Computed values

We ran r²SCAN+U on triclinic MgMnV(PO$_{4}$)$_{2}$F$_{2}$ [P1] and found that its modulus of rigidity (G) is 47.6 GPa, its Young's modulus is 119 GPa, its Poisson's ratio (μ) is 0.25, its ρ$_{calc}$ is 3.37 g/cc, its K is 76.5 GPa and its universal anisotropy index A^U is 0.74.
We ran DFT (r2SCAN) on orthorhombic PdPtAuIn intermetallic [Pmmm] and found that its modulus of rigidity (G) is 61.0 GPa, its Young's modulus is 164 GPa, its Poisson's ratio (μ) is 0.34, its ρ$_{calc}$ is 15.3 g/cc, its K is 173 GPa and its universal anisotropy index A^U is 0.34.
When monoclinic Mg$_{5}$Si$_{2}$O$_{8}$F$_{2}$ [P2$_{1}$/c] is calculated with DFT (r2SCAN), the modulus of rigidity (G) is 78.0 GPa, the Young's modulus is 194 GPa, the Poisson's ratio (μ) is 0.24, the ρ$_{calc}$ is 3.21 g/cc, the K is 124 GPa and the universal anisotropy index A^U is 0.12. As measured, Mg5Si2O8F2 (P21/c) has a density of 3.136 g/cm³ (chondrodite, 298 K, X-ray diffraction).
When Na2Ga2GeS6 [Fdd2] is calculated with DFT (r2SCAN), the modulus of rigidity (G) is 9.9 GPa, the Young's modulus is 26.7 GPa, the Poisson's ratio (μ) is 0.35, the ρ$_{calc}$ is 2.86 g/cc, the K is 27.1 GPa and the universal anisotropy index A^U is 3.4. As measured, it has a density of 2.944 g/cm³ (orthorhombic, calculated from X-ray cell).